Calculated properties

Calculations on the point defect W_Ga in wurtzite gallium(III) nitride (P63mc, no. 186) (charge state +3) with hybrid DFT (HSE06) (remark: from a small supercell, whose images affect the defect strongly) yield a nearest-neighbor W–N distance (4 N atoms) of 1.87 Å and a radial force constant kr between W and each of its 4 nearest N neighbours of 23.9 eV/Å².
Calculations on SiCl adsorbed on Si-terminated tetragonal MoSi2(112) precovered with 12.1 O per nm² (1.24 nm² cell) with rev-vdW-DF2 (remark: the surface itself rearranges; the layer rearranges into a lower form than its reference; may include a further rebuilding of the surface) yield a net Bader charge of the adsorbate of 0.09 e, a Δφ on adsorption of 0.05 eV and a maximum harmonic vibrational wavenumber of the adsorbate of 493 cm-1.
With ωB97M-V/C-PCM//B3LYP-D4, we obtain for the aqueous reaction HF + H16OSi10 (SMILES O[SiH]1[SiH]2[SiH2][SiH]3[SiH2][SiH]([SiH2]2)[SiH2][SiH]1[SiH2]3) → H17FOSi10 (SMILES O[SiH](F)[SiH]1[SiH2][SiH]2[SiH2][SiH2][SiH2][SiH]([SiH2]2)[SiH2]1) (pure water as a continuum only, non-dissociated solutes at 1 mol/L) (remark: checked against only a few measurements) a Gibbs free energy of reaction at 25 °C of -92.9 kJ/mol.
Calculations on H_O (one H on an O site) in amorphous In-Ga-Zn oxide with In:Ga:Zn = 1:2:1 (-1 charge state, H–Ga bond length 1.55 Å, shortest H···O distance 2.51 Å) with DFT (r2SCAN) (remark: a learned potential made the glass; this method's wavenumbers just missed their lab check) yield a wavenumber of the stiffest harmonic H mode of 1897 cm-1 and a q_Bader(H) of -0.41 e.